First-principles data

Q: What does PBEsol give for the (10-10) surface of ScZr3Ru4 (space group R-3m) (5.3 Å film)?
A: The mean density of states in a window of roughly ±0.2 eV centred on E_F is 0.850 states/eV per atom.

Task: estimate the r²SCAN result for a NbMo(110) slab (space group Pm3̄m) (13.6 Å film).
Answer: mean density of states in a window of roughly ±0.2 eV centred on E_F 0.789 states/eV per atom

Task: estimate the r²SCAN result for a (10-10) film of Nb₆CN₂ (about 9 Å thick (on the ordered crystal's own axes)).
Answer: mean density of states in a window of roughly ±0.2 eV centred on E_F 0.641 states/eV per atom

Task: estimate the r²SCAN result for the (11-20) surface of Ba3As (space group R-3m) (4.6 Å film).
Answer: mean density of states in a window of roughly ±0.2 eV centred on E_F 1.429 states/eV per atom

Task: estimate the r²SCAN result for a TaRh₂Al(110) slab (space group P4/mmm) (4.1 Å film).
Answer: mean density of states in a window of roughly ±0.2 eV centred on E_F 0.687 states/eV per atom

Q: What does HSE06 give for a (101) film of Ag₂Cu₃ (about 8 Å thick, with In for the outermost Ag) (remark: doubtful)?
A: The mean density of states in a window of roughly ±0.2 eV centred on E_F is 0.235 states/eV per atom.

Task: estimate the r2SCAN+rVV10+SOC result for Ti₂TaW₂Mo₄ (space group C2/m).
Answer: mean density of states in a window of roughly ±0.2 eV centred on E_F 0.735 states/eV per atom

Q: What does PBEsol give for the (100) surface of ZrNi2Cu (space group I4/mmm) (7.6 Å film)?
A: The mean density of states in a window of roughly ±0.2 eV centred on E_F is 0.860 states/eV per atom.

Q: What does PBEsol give for the (110) surface of CoPt3 (space group Pmmm) (8.8 Å film)?
A: The mean density of states in a window of roughly ±0.2 eV centred on E_F is 1.253 states/eV per atom, the spin polarization near the Fermi level is -27.12 % and the highest spin magnetic moment among all atomic sites is 2.063 μB.

Task: estimate the PBEsol result for a (100) film of Y₂AuSi₂ (about 10 Å thick (on the ordered crystal's own axes)).
Answer: mean density of states in a window of roughly ±0.2 eV centred on E_F 0.536 states/eV per atom

Task: estimate the PBEsol result for a Ni₈N(111) slab (space group Fm3̄m) (4.1 Å film).
Answer: mean density of states in a window of roughly ±0.2 eV centred on E_F 1.707 states/eV per atom

Task: estimate the vdW-DF2 result for AuSn2 (space group C2/c).
Answer: mean density of states in a window of roughly ±0.2 eV centred on E_F 0.431 states/eV per atom

Q: What does mBEEF give for a ScOsGe(101̄0) slab (space group P6̄2m) (6.0 Å film)?
A: The mean density of states in a window of roughly ±0.2 eV centred on E_F is 0.857 states/eV per atom.

Task: estimate the PBEsol result for V2Ru (space group P-3m1).
Answer: mean density of states in a window of roughly ±0.2 eV centred on E_F 0.575 states/eV per atom, Hill-averaged shear modulus G_H 115.7 GPa, Hill-averaged Young's modulus 302.0 GPa, stiffness matrix element C11 403.5 GPa, stiffness matrix element C12 176.5 GPa and stiffness matrix element C13 194.0 GPa

Task: estimate the HSE06 result for an Y₄Ge₂N(001) slab (space group I4/mmm) (15.1 Å film).
Answer: mean density of states in a window of roughly ±0.2 eV centred on E_F 0.499 states/eV per atom

Task: estimate the r²SCAN result for a MnCo₄Ni₄(100) slab (space group I4/mmm) (11.1 Å film).
Answer: mean density of states in a window of roughly ±0.2 eV centred on E_F 0.925 states/eV per atom, spin polarization near the Fermi level -72.90 % and highest spin magnetic moment among all atomic sites 3.607 μB

Q: What does PBEsol give for a (0001) film of MnAu₃ (about 9 Å thick, with Cu for the outermost Au) (remark: doubtful)?
A: The mean density of states in a window of roughly ±0.2 eV centred on E_F is 0.446 states/eV per atom and the spin polarization near the Fermi level is -10.06 %.

Q: What does PBEsol give for Mn₂Fe₃Al₃ (space group Immm)?
A: The mean density of states in a window of roughly ±0.2 eV centred on E_F is 0.669 states/eV per atom, the Hill-averaged shear modulus G_H is 138.4 GPa, the Hill-averaged Young's modulus is 343.1 GPa, the polycrystalline Poisson's ratio ν (Hill average) is 0.239, the polycrystalline longitudinal sound velocity is 7.764 km/s and the transverse sound velocity v_t of the polycrystalline aggregate is 4.545 km/s.

Q: What does MS1 give for Nb₂Al₃ (space group C2/m)?
A: The mean density of states in a window of roughly ±0.2 eV centred on E_F is 0.441 states/eV per atom.

Q: What does r2SCAN+rVV10 give for SrRu₂GeAs (space group I4mm)?
A: The mean density of states in a window of roughly ±0.2 eV centred on E_F is 0.479 states/eV per atom.

Q: What does r²SCAN give for the (100) surface of Ag2CuSnSe4 (space group I-4) (5.9 Å film)?
A: The mean density of states in a window of roughly ±0.2 eV centred on E_F is 0.461 states/eV per atom.

Q: What does HSE06 give for a Sr₂Ni₃(100) slab (space group Immm) (4.2 Å film)?
A: The mean density of states in a window of roughly ±0.2 eV centred on E_F is 0.765 states/eV per atom.

Task: estimate the WC result for the (11-20) surface of Au3Ag2In4 (space group P3m1) (6.7 Å film) (remark: doubtful).
Answer: mean density of states in a window of roughly ±0.2 eV centred on E_F 0.459 states/eV per atom

Task: estimate the PBEsol result for the (110) surface of ScNiAl4 (space group P21/m) (7.6 Å film).
Answer: mean density of states in a window of roughly ±0.2 eV centred on E_F 0.586 states/eV per atom

Q: What does r2SCAN+D3(BJ)-ATM give for a MgSc₂N(112̄0) slab (space group P6₃/mmc) (6.4 Å film)?
A: The mean density of states in a window of roughly ±0.2 eV centred on E_F is 0.981 states/eV per atom.

Task: estimate the PBEsol result for a La₃Ni₂N₃P₂(100) slab (space group I4/mmm) (3.8 Å film).
Answer: mean density of states in a window of roughly ±0.2 eV centred on E_F 0.487 states/eV per atom

Q: What does LDA give for a sheet of YCuMnTe₃ (space group Cmcm) (2 layers)?
A: The mean density of states in a window of roughly ±0.2 eV centred on E_F is 0.178 states/eV per atom, the spin polarization near the Fermi level is 25.15 % and the highest spin magnetic moment among all atomic sites is 4.465 μB.

Q: What does HSE06 give for PdAuAg (space group C2)?
A: The mean density of states in a window of roughly ±0.2 eV centred on E_F is 0.234 states/eV per atom.

Task: estimate the HISS result for an iridium(0001) slab (space group P6₃/mmc) (4.4 Å film).
Answer: mean density of states in a window of roughly ±0.2 eV centred on E_F 0.669 states/eV per atom

Task: estimate the HSE06 result for a MgYPdAg(110) slab (space group F4̄3m) (7.2 Å film) (remark: doubtful).
Answer: mean density of states in a window of roughly ±0.2 eV centred on E_F 0.527 states/eV per atom

Q: What does HSE06 give for Ti6NO2 (space group P-31m)?
A: The mean density of states in a window of roughly ±0.2 eV centred on E_F is 0.471 states/eV per atom.

Q: What does optB88-vdW give for the (001) surface of Zr2Nb (space group P4/nmm) (11.3 Å film)?
A: The mean density of states in a window of roughly ±0.2 eV centred on E_F is 1.578 states/eV per atom.